First-principles data

Formula	Space group	Functional	Density [g/cm³]	Energy above competing phases [meV/atom]	Cohesive energy [eV/atom]	States at Fermi level [per eV per atom]
As3RhZn3	P1, No. 1	r2SCAN+rVV10	6.85	78	3.14	0.09
Ag5O4P	Pmn21, No. 31	r2SCAN	7.61	-5	3.90	0.06